Compound, Symmetry, Method, Remark, Weiss temperature θ_W [K]
Al2TiCl8, C2/c, r2SCAN+U+rVV10, -, -3.1
SrCo3(CO3)4, R3, r2SCAN+U, "Some of its fitted couplings may be false, so none of these values can be relied on", -7.1
Sr₂BiFeO₆, #14, DFT-r2SCAN, -, -462
Cu₂CoB₂O₆, #14, r2SCAN+U, -, 0.53
Sr6Gd2Al4O15, C2, DFT-r2SCAN, -, -0.008
LaFeRuP₂, #119, DFT-r2SCAN, "With all its spins parallel, the crystal lies 4.4 meV per spin above this order in r2SCAN, which is far less than in the model. So its spins don't follow the model, and none of these values can be relied on", -151
Pb₈MnFe₂F₂₄, #14, r2SCAN+U, -, -206
LiBaVCl₆, #149, r2SCAN+U+rVV10, -, 0.85
Cs2CoMnSe4, C2/c, DFT-r2SCAN, "With all its spins parallel, the crystal lies 237 meV per spin above this order in r2SCAN+rVV10, which is far less than in the model. So its spins don't follow the model, and none of these values can be relied on", -2390
LiGdTe2, R-3m, r2SCAN+rVV10, -, -8.6
Li6MnS4, P42/nmc, DFT-r2SCAN, -, -10
CsFe(SeO₄)₂, #164, r2SCAN+U, -, -51